formula; symmetry; case; functional; Ta-Al bond length (most elongated bond) under a biaxial strain of 10% [angstrom]; Ta-Al bond length (most elongated bond) under a biaxial strain of 12% [angstrom]; Ta-Al bond length (most elongated bond) under a biaxial strain of 14% [angstrom]; Ta-Al bond length (most elongated bond) under a biaxial strain of 15% [angstrom]; Ta-Al bond length (most elongated bond) under a biaxial strain of 16% [angstrom]
TaAl3; I4/mmm; D022 structure, in biaxial tension in (001), equal strains in the plane, free along its normal; DFT (r2SCAN); 2.981; 3.036; 3.090; 3.117; 3.144